How well do first-principles methods describe Ho2Co7B3 (P6/mmm)?

Lattice constant c. Calculations give 12.74 Å with PBE. In the lab it is 12.88 Å (298 K).

Lattice constant a. Calculations give 5.004 Å with PBE. In the lab it is 5.036 Å (298 K), 5.033 Å (298 K) and 5.022 Å (298 K).